Simulation summary

Formula; Space group; Case; Functional; Calculated Eg^dir [eV]
wurtzite-derived ZnSiN₂; -; -; PBE0@PBE; 5.907
half-Heusler CoTiAs; F-43m, cubic; external pressure of 10 GPa; hybrid DFT (HSE06); 3.081
ordered Sn₀.₃₇₅Si₀.₁₂₅Ge₀.₅; P-43m, cubic; (001) in-plane biaxial strain of +1.2%; LAK; 0.275
ordered MoSe₀.₅Te₁.₅; P3m1, trigonal; ε_biax = +1.5% in the (0001) plane, all other strains zero; GLLB-SC; 0.952